{"formula": "amorphous Si3N4 with 4.3 NH2 and 4.3 NH per nm²", "case": "bis(acetylacetonato)dioxomolybdenum adsorbed, 2.33 nm² cell", "xc": "HSE06-D3(BJ)//r2SCAN+rVV10", "remark": "not checked against measurements; one patch of a glass that a learned potential made; the slab has a lower form", "molecular adsorption energy (negative if bound) [eV]": -1.36}
{"formula": "bare Cu(111)", "case": "1,2,4-triazole adsorbed, 0.88 nm² cell", "xc": "optB88-vdW//r2SCAN+rVV10", "remark": "not checked against measurements", "molecular adsorption energy (negative if bound) [eV]": -0.80}
{"formula": "bare Mo(110) surface", "case": "MoO2Cl2 adsorbed on a full inhibitor layer of phenol (bound by phenol → C6H5O* + ½ H2; 2.6 per nm²), 1.54 nm² surface unit cell", "xc": "r2SCAN+rVV10", "remark": "not checked against measurements", "molecular adsorption energy (negative if bound) [eV]": -1.08}
{"formula": "OH-terminated amorphous SiO2 (4.1 OH nm⁻²)", "case": "(cyclopentadienyl)tris(dimethylamido)hafnium adsorbed on a full inhibitor layer of butanoic acid (bound by nPrCOOH + OH* → C4H7O2* + H2O; 3.4 per nm²), less one molecule per cell,, 1.45 nm² surface unit cell", "xc": "ωB97M-V//r2SCAN+rVV10", "remark": "not checked against measurements; one patch of a glass that a learned potential made; the slab has a lower form", "molecular adsorption energy (negative if bound) [eV]": -1.31}
{"formula": "OH-terminated amorphous Al2O3 (7.2 OH nm⁻²)", "case": "MoO2Cl2 adsorbed on a full inhibitor layer of benzotriazole (bound by benzotriazole + OH* → C6H4N3* + H2O; 3.6 per nm²), 1.11 nm² surface unit cell", "xc": "HSE06-D3(BJ)//r2SCAN+rVV10", "remark": "not checked against measurements; one patch of a glass that a learned potential made; the slab has a lower form", "molecular adsorption energy (negative if bound) [eV]": -0.60}
{"formula": "OH-terminated amorphous HfO2 (6.7 OH nm⁻²)", "case": "dicarbonyl(cyclopentadienyl)(ethyl)ruthenium adsorbed, 1.19 nm² surface unit cell", "xc": "ωB97M-V//r2SCAN+rVV10", "remark": "not checked against measurements; one patch of a glass that a learned potential made", "molecular adsorption energy (negative if bound) [eV]": -1.10}
{"formula": "bare W(110) surface", "case": "bis(tert-butylimido)bis(dimethylamido)molybdenum adsorbed on a full inhibitor layer of butanal (bound by butanal → C4H7O* + ½ H2; 4.0 per nm²), less one molecule per cell,, 1.48 nm² surface unit cell", "xc": "r2SCAN+rVV10", "remark": "not checked against measurements", "molecular adsorption energy (negative if bound) [eV]": -1.10}
{"formula": "bare Ru(0001) surface", "case": "tricarbonyl(trimethylenemethane)ruthenium adsorbed on a full inhibitor layer of ethanethiol (bound by EtSH → C2H5S* + ½ H2; 6.3 per nm²), less one molecule per cell,, 1.57 nm² surface unit cell", "xc": "rev-vdW-DF2//r2SCAN+rVV10", "remark": "not checked against measurements", "molecular adsorption energy (negative if bound) [eV]": -0.38}
{"formula": "TiN(100) (clean surface)", "case": "MoOCl4 adsorbed on a full inhibitor layer of butanethiol (bound by BuSH → C4H9S* + ½ H2; 5.6 per nm²), less one molecule per cell,, 1.78 nm² surface unit cell", "xc": "rev-vdW-DF2//r2SCAN+rVV10", "remark": "not checked against measurements; it binds more strongly between the inhibitors; the adsorbed precursor is ionized, so this holds only at about one per cell; the reference layer relaxed to a lower form", "molecular adsorption energy (negative if bound) [eV]": -1.08}